DFT results

- α-cristobalite SiO2(101) with 4.9 single silanols per nm², gain peak (mostly the antisymmetric deformation of CH3 bonded to O) in the infrared difference spectrum (after less before, reacting groups only, field normal to the surface, 20 cm-1 line width) of the step O-HfCl3* + MeOH → O-HfCl2(OMe)* + HCl (earlier: HfCl4 binds at O-H and loses Cl as HCl), 1.6 nm² cell: r²SCAN+rVV10 (remark: not checked against measurements; the product may have lower forms) height-matched single-line IR intensity gained per simulation cell 5.5 km/mol